wurtzite GaN [P63mc], Fe on Ga's site next to S on N's site, charge 0, spin 2, about Cs symmetry, nucleus: Ga with 4 N at 1.90 to 1.97 Å, 3.27 Å from the atom with the most spin, mean of 2 alike by HSE06 (remark: the isotropic part lacks core polarization) -> ⁶⁹Ga principal hyperfine coupling constant (smallest in magnitude) 7.70 MHz, intermediate-magnitude principal value of the ⁶⁹Ga hyperfine tensor 8.56 MHz, gallium-69 hyperfine parameter along the principal axis of strongest coupling 10.3 MHz